[HSE] monoclinic hafnium oxide, O–O complex (O_i–O_i), charge -1, spin 1/2, about C1 symmetry, nucleus: Hf with 8 O at 2.05 to 2.33 Å, 2.16 Å from the atom with the most spin (remark: this charge is never the stable one; the isotropic part lacks core polarization): smallest-magnitude principal value of the ¹⁷⁷Hf hyperfine tensor = -19.1 MHz, intermediate-magnitude principal value of the ¹⁷⁷Hf hyperfine tensor = -20.2 MHz, ¹⁷⁷Hf HFC principal value A_ii (greatest in magnitude) = -21.6 MHz